Computed values

- orthorhombic Fe2SnPb3 in Fmm2, orthorhombic: DFT-PBEsol (remark: doubtful) energy of mixing ΔE_mix (reference states: FeSn2 and FePb2, both in space group I4/mcm) 24.13 meV atom⁻¹
- orthorhombic FeSnPb in Ima2, orthorhombic: DFT-PBEsol (remark: doubtful) energy of mixing ΔE_mix (reference states: FeSn2 and FePb2, both in space group I4/mcm) 34.62 meV atom⁻¹